First-principles data

At the strained cells' levels (r2SCAN, without spin-orbit coupling) level, LuAl₃C₃ [P6₃/mmc] shows a DP constant for holes of 3.9 eV.